Task: estimate the PBE+D3(BJ) result for InGaSSe (P-6m2) (at 6 GPa).
Answer: lattice parameter a 3.675 Å, c-axis lattice parameter 15.24 Å, density 5.507 g/cm^3, mean nearest-neighbour (NN) spacing 2.462 Å, d_min(Ga–first shell) 2.358 Å and d_max from Ga to its first coordination shell 2.402 Å

Task: estimate the PBE result for tetragonal WIn₂O₆ (P4₂/mnm, tetragonal) (remark: without LO-TO splitting).
Answer: highest phonon wavenumber at q = 0 (without LO–TO splitting) 799 cm⁻¹

Task: estimate the r2SCAN result for monoclinic ordered Sn₀.₅Ge₀.₅Te (Cm, monoclinic) (biaxially strained by -0.5% in the (100) plane) (remark: doubtful: the gap is so narrow that the bands may be crossed or inverted).
Answer: computed direct band gap 0.225 eV

Task: estimate the PBE result for orthorhombic Cu₂ZnAuCe₄ (Pmmm, orthorhombic).
Answer: formation energy from the elements -0.2 eV/atom

Q: What does LDA give for cubic HgGa (P2₁3, cubic)?
A: The density of states within about 0.2 eV of the Fermi energy is 0.449 states/eV per atom.

Q: What does r²SCAN+D3(BJ) give for trigonal ZrHf₂S₅Se (P3m1, trigonal)?
A: The lattice parameter a is 3.657 Å, the c-axis lattice parameter is 17.73 Å, the density is 5.559 g/cm^3, the mean nearest-neighbour (NN) spacing is 2.558 Å, the d_min(S–first shell) is 2.529 Å and the d_max from S to its first coordination shell is 2.560 Å.

Task: estimate the PBE result for orthorhombic Pt₅Pd₄Fe₂Mn (Pmm2, orthorhombic).
Answer: magnetization M 1.1 Bohr magnetons per atom

Q: What does PBEsol give for orthorhombic ordered Cd₀.₅Zn₀.₅Mn₂O₄ (F222, orthorhombic) (biaxially strained by -1.5% in the (001) plane)?
A: The computed band gap Eg is 0.9 eV.

Q: What does PET-OMAD-S (machine-learned potential) give for trigonal Ga₂In₄PSb₅ (P3m1, trigonal)?
A: The frequency of the lowest Γ-point optical mode (negative values denote imaginary frequencies) is 23.19 cm⁻¹.

Q: What does PBE+D3 give for monoclinic Al₃Ga₂InAs₆ (Pm, monoclinic)?
A: The computed direct band gap is 0.923 eV.

Task: estimate the PBE+D3(BJ) result for monoclinic HgZnCd₂Mg₂Te₆ (C2, monoclinic).
Answer: electron effective mass m* 0.07 m0

Q: What does GW (G0W0@PBE) give for monoclinic NaN₃ (under an applied pressure of 4.5 GPa)?
A: The computed direct band gap is 8.158 eV.

Q: What does PBE+D3(BJ) give for monoclinic ordered AlP₀.₂₅As₀.₇₅ (Cm, monoclinic)?
A: The atomic volume is 22 Å3/atom.

Task: estimate the LDA result for a sheet of SnS2.
Answer: electron affinity 5.4 eV

Task: estimate the LDA result for tetragonal NbHfSr₂O₆ (P4/mmm, tetragonal) (remark: doubtful: it includes the strain energy of another functional's geometry).
Answer: formation energy from the elements -3.4 eV/atom

Q: What does PET-OMat-S (machine-learned potential) give for tetragonal ordered Sr₀.₅Ca₀.₅RuO₃ (I4̄2m, tetragonal) (uniaxial strain ε = +3% along [110])?
A: The strain energy Es is 6.084 meV per atom and the uniaxial stress σ (positive in tension) is 5.161 GPa.